DFT results

Formula & Space group & Functional & Remark & Maximum zone-center phonon frequency (no LO-TO splitting) [cm⁻¹] \\
\hline
CsSe3Cl & R3m & AM05 & without LO-TO splitting & 287 \\
HfZrCo₂Pd₂Zn₂ & P4̄m2, #115 & SevenNet-l3i5 (machine-learned potential) & without LO-TO splitting & 184 \\